Compound	Symmetry	Case	Method	Remark	Result
nickel monosilicide	Fm-3m	-	PBEsol	doubtful: it includes the strain energy of another functional's geometry	energy relative to the P213 structure 469.9 meV/atom
MnBiSbSe4	-	two-dimensional crystal	WC	-	net moment 0.71 μB per atom